HgBe2Zn2STe4 (P1, no. 1)
functional: LAK
calculated lowest direct band-gap energy E_dir: 2.195 eV

MnNiTe2O8 (P-3m1, no. 164), at the lattice parameters of MnNiSe2O8
functional: HSE
average nearest-neighbor distance ⟨dNN⟩: 1.831 Å
average nearest-neighbor distance at the 4-coordinate Te site: 1.778 Å

intermetallic Ti4Co3 (R-3, no. 148)
functional: GGA-PBEsol
lowest zone-centre optic mode frequency (negative when imaginary): 117.5 1/cm

CH4N2Se (Pnma, no. 62), at the lattice parameters of CH4N2S
functional: mBJ
calculated Eg: 4.06 eV

Cd3Be2Se4Te (R3m, no. 160)
functional: GGA-PBEsol
remark: doubtful: the gap is so narrow that the bands may be crossed or inverted
calculated lowest direct band-gap energy E_dir: 0.068 eV

SrCaAu2In2 (P-3m1)
functional: GGA-PBEsol
density of states within about 0.2 eV of the Fermi energy: 0.548 states/eV per atom

ordered KRu2As1.5P0.5 (Amm2, no. 38)
functional: SevenNet-l3i5 (machine-learned potential)
remark: without LO-TO splitting
ω_max(Γ): 321 1/cm

intermetallic CrPt2Cd (P4/mmm, no. 123), -2.4% [110] uniaxial strain
functional: r²SCAN
mean lateral strain ε_lat: 0.863 %

intermetallic NbMoRuNi (F-43m, no. 216)
functional: r²SCAN
density of states within about 0.2 eV of the Fermi energy: 1.312 states/eV per atom
avg. Fermi velocity vF: 2.292 10⁵ m/s

fcc Ar (Fm-3m, no. 225), external pressure of 2 GPa
functional: HSE06+BSE
exciton binding energy (lowest direct state): 1.798 eV
excitation energy of the lowest-lying bright excitonic state: 8.807 eV
refractive index at λ = 589 nm from the Bethe–Salpeter equation: 1.508
measured: Ar (fcc, Fm-3m) at ambient pressure: exciton binding energy = 2.36 eV (Wannier series Rydberg from n>1 states; n=1 exciton deviates, exciton series spectra); Ar (solid, Fm-3m) at ambient pressure: refractive index = 1.29 (20 K)

intermetallic Cr7Ir (P4/mmm, no. 123)
functional: GGA-PBEsol
remark: doubtful
mass density: 9.902 g/cm³
average nearest-neighbor distance ⟨dNN⟩: 2.448 Å
a: 4.014 Å
cell parameter along the c axis: 5.790 Å
average Cr-site bond length (first coordination sphere): 2.570 Å

intermetallic Co2Pt3 (C2/m, no. 12), at the lattice parameters of Co2Ni3
functional: r²SCAN
magnetization M: 0.84 μ_B/atom

hafnium sulfide (HfS2) (P-3m1, no. 164), at the lattice parameters of HfSe2
functional: rev-vdW-DF2
stiffness matrix element C33: 7.98 GPa
stiffness matrix element C44: 5.00 GPa
Poisson's ratio (Voigt–Reuss–Hill average): 0.121

Fe5Ni2 (C2/m)
functional: PBEsol+SOC
magnetization M: 1.96 μ_B/atom

Pb2ZnS2Se (Cmc21, no. 36), (001) in-plane biaxial strain of -0.5%
functional: r²SCAN
a: 11.96 Å
unit-cell parameter b: 9.182 Å
cell parameter along the c axis: 6.276 Å
mass density: 6.001 g/cm³
average nearest-neighbor distance ⟨dNN⟩: 2.468 Å
shortest Pb–neighbor distance in the first coordination shell: 2.667 Å

lanthanum yttrium scandium oxide (LaYSc2O6) (P4/mmm, no. 123)
functional: evGW0@r2SCAN
calculated Eg: 3.97 eV

rubidium lithium iridium chloride (RbLiIrCl6) (P312, no. 149)
functional: GGA-PBEsol
mass density: 3.322 g/cm³
average nearest-neighbor distance ⟨dNN⟩: 2.439 Å
a: 6.283 Å
cell parameter along the c axis: 7.272 Å
average nearest-neighbor distance at the 6-coordinate Rb site: 3.239 Å

Hf3Ti3Ni4Zn2 (I4mm), I4mm order with 44% unlike pairs
functional: PET-OMat-S (machine-learned potential)
formation energy from the elements: -0.30 eV per atom

CrSb3Se6S2 (C2/m, no. 12)
functional: rev-vdW-DF2
magnetization M: 0.15 μ_B/atom

LiMgLa2Ru2Si4 (C222, no. 21), (001) in-plane biaxial strain of +3%
functional: HSE
V/N: 18.8 Å^3/atom

bismuth gallium iron oxide (BiGa2FeO6) (R3, no. 146)
functional: r²SCAN
remark: not the ground state
formation energy from the elements: -1.67 eV per atom

intermetallic RhSn2 (Cmce, no. 64), (010) in-plane biaxial strain of -1%
functional: SCAN
density of states within about 0.4 eV of the Fermi energy: 0.335 states/eV per atom

intermetallic Ti8Pb (I4/mmm, no. 139)
functional: GGA-PBEsol
V/N: 17.3 Å^3/atom

C5H10N2NiO8 (P-1, no. 2), external pressure of 2 GPa
functional: r2SCAN+rVV10
magnetization M: 0.08 μ_B/atom